Computed values

r²SCAN+rVV10 predicts that a perovskite SrTiO3/LaAlO3 (111) superlattice (alternating 1 and 1 cation planes, zero stress) (remark: not checked against measurements) has an energy with respect to 0.5 SrTiO3 + 0.5 LaAlO3 in their perovskite phases of 40.7 meV per formula unit.